{"compound": "180° DW on (10-10) in wurtzite-type Ga0.500Sc0.500N", "system": "zigzag inversion domain wall IDB*, one random distribution of the alloying elements, 216 sites in the model", "method": "r²SCAN+rVV10", "remark": "not checked against measurements", "domain wall energy per unit area [mJ/m²]": 178, "mean barrier for uniform one-step translation of the domain wall without kinks or nuclei [mJ/m²]": 164}
{"compound": "*Si2H6 → *SiH3SiH2 + *H on (CH3)3CN*-precovered Mo(110), 1.7 (CH3)3CN* nm⁻²", "system": "in-plane cell area 1.75 nm²", "method": "r²SCAN+rVV10//rev-vdW-DF2", "remark": "not checked against measurements; an adsorbed state may be short-lived; only a state on top of the layer, and a chemisorbed one may have been missed; it may split as it lands", "ΔE_rxn (species adsorbed separately) [eV]": -3.29}
{"compound": "hydroxylated α-Al2O3(0001) (15.3 bridging OH/nm²)", "system": "surface O atom (bonded to Al, and to Ta of the adsorbate; 0.4 Å above the adsorbate-free surface's top heavy atom) beside the adsorbed product of the step O-H* + Ta(NMe2)5 → O-Ta(NMe2)4* + HNMe2, at a coverage of 0.73/nm²", "method": "r²SCAN on r²SCAN+rVV10 geometries", "remark": "the product may have lower forms", "ground-state QTAIM charge of O [e]": -1.32, "O Bader charge (core-hole state, incl. hole charge) [e]": -0.80}
{"compound": "Si DB (Ge, O and Si back bonds) + S near the interface of HfO2/SiO2 with Si0.75Ge0.25(001) pseudomorphic to Si", "system": "0.6 Å inside Si0.75Ge0.25 from interface 1, the top Si0.75Ge0.25 (001) surface capped by SiO2", "method": "hybrid DFT (HSE06)", "remark": "one site in one model", "M_tot (spin) for charge state 0 [Bohr magnetons]": 1, "nearest-neighbour distance of the S atom (S–Si), q = 0 [Å]": 2.035, "IAO-based partial atomic charge on S at total charge 0 [e]": -0.40, "largest atomic Hirshfeld spin population, on S, charge state 0 [Bohr magnetons]": 0.41}
{"compound": "CCH2CH2CHCCH2CHC* + O* -> CCH2CH2CCCH2CHC* + OH* on Ir (211)", "method": "RPBE//rev-vdW-DF2", "remark": "not checked against measurements", "ΔE_rxn (species adsorbed separately) [eV]": -0.52}
{"compound": "4H-SiC(0001), with one H on each top Si atom", "system": "reaction Si-H* + MoOCl4 → Si-(MoOCl4·H)*, 0.98 nm² cell, gas at 10 Pa", "method": "transition-state theory on optB88-vdW//r²SCAN+rVV10", "remark": "r2SCAN+rVV10 missed its lab check on sticking probabilities; an electron probably moves on adsorption; on the hexagonally stacked one of this polytype's two terraces; the product can fall back, so it assumes a further step that takes 1 s", "log10(r_net / s⁻¹) per site at 150 °C, competing reactions neglected": -14.0, "log10(r_net / s⁻¹) per site at 250 °C, competing reactions neglected": -11.6, "log10(r_net / s⁻¹) per site at 350 °C, competing reactions neglected": -10.7, "log10(r_net / s⁻¹) per site at 450 °C, competing reactions neglected": -10.9}
{"compound": "amorphous indium gallium zinc oxide with an atomic ratio of In:Ga:Zn = 2:3:1", "system": "O atom (bonded to 2 In and 2 Ga; to 1 In, 1 Ga and 1 Zn without the defect; 2.94 Å from the defect) at an O vacancy holding one H (charge -1; as H on metal; the missing O was bonded to 2 In, 1 Ga and 1 Zn; nearest metals In at 1.5 Å, In at 1.8 Å, In at 2.6 Å, In at 2.8 Å and Ga at 3.4 Å)", "method": "LAK on r²SCAN geometries", "remark": "such values missed their lab check; a learned potential made the glass; metals trap two of the electrons, and in HSE06 such forms are almost never as stable as charge +1", "¹⁷O quadrupolar coupling constant C_Q [MHz]": 3.43}
{"compound": "CoCl(OH)⁻ formation by electron attachment to gas-phase CoCl2(OH) with loss of a neutral chlorine atom", "method": "CCSD(T)//ωB97X-D3(BJ)", "remark": "not checked against measurements; spin-contaminated", "thermochemical reaction threshold ΔE(0 K) [eV]": 0.18}
{"compound": "OH-covered bixbyite-type In2O3(111) with 3.4 nm⁻² bridge-bonded OH, after one-for-one F-for-OH exchange of 2.3 OH nm⁻²", "system": "removal of one surface atom as InF3(g), surface area of 1.78 nm² per cell", "method": "HSE06//r²SCAN+rVV10", "remark": "not checked against measurements; an upper bound", "ΔE_rem (minimum over sites found, any ligands supplied by the surface) [eV]": 7.68}
{"compound": "the gas-phase reaction Zr(NEt2)4 + H2S → Zr(NEt2)3(SH) + HNEt2", "method": "ωB97M(2)//PBE0-D3(BJ)", "remark": "not checked against measurements", "enthalpy of reaction at 298 K [kJ mol⁻¹]": -58.3}
{"compound": "beta-Si3N4", "space_group": "#176", "system": "rhodium atom occupying a silicon lattice site, total magnetic moment 1 μB for q = -2 and 0 μB for q = -3, metastable configuration at q = -2", "method": "DFT (r2SCAN)", "remark": "one charge is never the lowest (negative U); the spin is unsure", "generalized coordinate change ΔQ, charge states -2/-3 [amu^½ Å]": 9.04, "largest shift in atomic position between the relaxed -2 and -3 charge states [Å]": 1.21}
{"compound": "substitutional N at the O site in amorphous InGaZnO4", "system": "at the oxygen site bound to gallium at 1.85 and 1.86 Å and to zinc at 2.11 Å before defect formation", "method": "DFT (r2SCAN)", "remark": "a learned potential made the glass; not checked against measurements, and a related check on crystals missed; a single hole may be bound too weakly; one site in one model", "(0/-) CTL below the CBM [eV]": 0.47, "(0/-) CTL above the VBM [eV]": 0.78}
{"compound": "gaseous SnH2(CF3)⁺", "system": "singlet, cation of: dihydrido(trifluoromethyl)tin", "method": "ωB97X-D3(BJ)", "center–ligand internuclear distance R(Sn–H) [Å]": 1.682, "interatomic distance d(Sn-C) [Å]": 2.203, "smallest C–Sn–H bond angle [°]": 118, "widest angle at tin between Sn–C and Sn–H bonds [°]": 120, "angle between two Sn–H bonds [°]": 122}
{"compound": "bare Cu(111)", "system": "surface Cu atom (bonded to 9 Cu, and to Br of the adsorbate; level with the adsorbate-free surface's top heavy atom; one of 10 alike) beside reacted SnBr4 (split into Br2Sn (on Cu) and 2 × Br (on Cu)), coverage 1.14 per nm²", "method": "r²SCAN on r²SCAN+rVV10 geometries", "remark": "other products may be lower", "ground-state QTAIM charge of Cu [e]": 0.11, "Cu Bader charge (core-hole state, incl. hole charge) [e]": 0.61, "difference between the highest and lowest initial-state Cu 2p3/2 shifts of like atoms [eV]": 0.10}
{"compound": "H-Si(100) surface (2×1, 1 H on each dimer atom)", "system": "etch step (*Si)2(*SiH)Si(OH) + HF(g) → (*Si)(*SiH)SiF(OH) + *SiH (HF breaking the Si-Si back bond), simulation cell of 1.18 nm²", "method": "rev-vdW-DF2//r²SCAN+rVV10", "remark": "r2SCAN+rVV10 missed its lab check on barriers; a lower path may exist", "E_act (adsorbed reactants → TS) [eV]": 1.69, "TS energy relative to isolated reactants [eV]": 1.18, "ΔE‡_rev [eV]": 1.86}
{"compound": "a-SiO2 slab with a trimethylsilyloxy surface density of 2.1/nm² and a surface OH density of 2.1/nm²", "system": "etch step (*O)3Si(OSi(CH3)3) + HCl(g) → (*O)2SiCl(OSi(CH3)3) + *OH (HCl breaking the Si-O back bond), surface Si with pre-reaction bonds to O of 1.59, 1.61, 1.65 and 1.65 Å, of which the 1.65 Å one breaks, lateral cell area 1.45 nm²", "method": "r²SCAN+rVV10", "remark": "one patch of a glass that a learned potential made; one site of one small amorphous model", "Si-Cl distance at the transition state (a bond that the reaction forms) [Å]": 2.43, "O-H distance at the transition state (a bond that the reaction forms) [Å]": 1.00, "scissile Cl–H bond length in the transition structure [Å]": 1.96, "scissile Si–O bond length in the transition structure [Å]": 2.00}
{"compound": "(100)-(2×1) Si0.5Ge0.5 with one Cl on each dimer atom", "system": "etch step (*Ge)GeCl3 + Cl(g) → *Ge• + GeCl4(g) (Cl• breaking the last Ge-Ge back bond; once the site has reacted with 2 Cl2), initial bond lengths of one Ge at the site: Ge–Cl 2.17, 2.17 and 2.18 Å, Ge–Ge 2.57 Å, 1.22 nm² surface cell", "method": "rev-vdW-DF2//r²SCAN+rVV10", "remark": "not checked against measurements; includes the strain of a crowded layer; one random arrangement of the alloy", "energy to desorb the gaseous product [eV]": 0.33}
{"compound": "AlSb", "system": "hydrogen interstitial", "method": "r²SCAN+rVV10", "Bader charge of the H atom in charge state +1 [e]": -0.57, "Bader charge of the H atom in charge state -1 [e]": -0.84}
{"compound": "gaseous MoOCl(NEtMe)⁻", "system": "doublet, anion of: chloro(ethylmethylamido)oxomolybdenum", "method": "ωB97M-V//ωB97X-D3(BJ)", "quartet-state electronic energy with respect to the doublet state [eV]": 0.25}
{"compound": "fcc Rh symmetric tilt Σ5 (210)/[001] GB with Sc solute", "system": "replacing rhodium 3.6 Å from the grain-boundary plane, one solute atom for every 0.81 nm²", "method": "DFT (r2SCAN)", "remark": "this method missed its lab check", "impurity segregation energy with respect to the substitutional position in bulk Rh (negative = attractive) [eV]": 0.00}
{"compound": "isolated Na⁰–Os⁰ atom pair", "system": "lowest state found, referenced to the free atoms", "method": "scalar-relativistic r²SCAN", "remark": "not checked against measurements", "interaction energy at a separation of 0.25 Å [eV]": 7965.2, "interaction energy at a separation of 0.3 Å [eV]": 5074.2, "interaction energy at a separation of 0.35 Å [eV]": 3387.2, "interaction energy at a separation of 0.4 Å [eV]": 2355.9, "interaction energy at a separation of 0.45 Å [eV]": 1685.7, "interaction energy at a separation of 0.5 Å [eV]": 1224.2}
{"compound": "RuAl (110) surface, bare before adsorption, with 16.0 × 10¹⁴ Cl atoms/cm² adsorbed", "system": "reaction Cl(g) → Cl(surface), surface area of 1.00 nm² per cell", "method": "r²SCAN+rVV10", "remark": "this method missed its lab check; a rebuilt layer, which a real surface needn't reach; r2SCAN+rVV10's magnetism here may be an artefact", "avg. reaction energy, zero to current coverage [eV]": -3.24}
{"compound": "atomic S adsorbed on hydroxylated anatase TiO2(001), with 4.7 terminal OH per nm²", "system": "surface coverage 0.78 /nm²", "method": "rev-vdW-DF2//r²SCAN+rVV10", "remark": "not checked against measurements; the real surface's reconstruction is left out", "adsorbate binding energy Eb (more negative = stronger binding) [eV]": -1.66}
{"compound": "clean W(110)", "system": "reaction HfCl4 → HfCl3* + Cl* at a full inhibitor layer of methanesulfonic acid (bound by MeSO3H → CH3SO3* + ½ H2; 6.1 per nm²), A = 1.48 nm² per cell", "method": "rev-vdW-DF2//r²SCAN+rVV10", "remark": "not checked against measurements; a product has no bond to the surface, and might desorb; includes a rearrangement of the surface; the inhibitors move aside, over an unknown barrier", "final-state energy with products adsorbed, relative to reactants at infinite separation [eV]": -1.22}